Computed values

gas-phase reaction Al(hfac)(CH3)2 → Al(hfac)(CH3) + CH3, hfac: hexafluoroacetylacetonate by optB88-vdW//PBE0-D3(BJ) (remark: not checked against measurements) → reaction enthalpy at 298 K 249.3 kJ mol⁻¹
chlorine-terminated germanium (111) with one Ge-Cl bond per top-layer atom, etch step (*Ge)3GeCl + MeOH(g) → (*Ge)3Ge(OCH3) + HCl(g) (MeOH replacing Cl), cell area 1.25 nm² by r2SCAN+rVV10 → Ge-O distance at the transition state (a bond that the reaction forms) 2.00 Å, Cl-H distance at the transition state (a bond that the reaction forms) 1.86 Å, oxygen–hydrogen separation in the transition state for the bond that breaks 1.02 angstrom, germanium–chlorine separation in the transition state for the bond that breaks 2.84 angstrom
Si(001) with an overlayer of SiO2 (model 3), O atom (bonded to 2 Si at 1.62 to 1.65 Å with an angle of 149°; 1.6 Å from the defect's centre; 0.3 Å into the Si from the interface) at a regular Si-Si bond with added 2 F (charge 0; 0.6 Å into the Si from the interface) in a stack by r2SCAN ΔSCF on HSE06 geometries (remark: atoms' shifts narrowly missed their lab check; one small model of the interface; atoms move off their sites) → XPS binding-energy shift of O 1s from the same atom's defect-free value 0.53 eV
amorphous In-Ga-Zn-O (In:Ga:Zn = 2:1:2), O atom (bonded to 3 In and 1 Ga; 2.70 Å from the defect) at an O vacancy (charge +2; the missing O was bonded to 3 In and 1 Zn; nearest metals In at 2.1 Å, Zn at 2.1 Å, In at 2.3 Å, In at 2.7 Å and In at 3.3 Å) by LAK on r2SCAN geometries (remark: such values missed their lab check; a learned potential made the glass) → ¹⁷O quadrupole coupling C_Q (eQV_zz/h) 2.54 MHz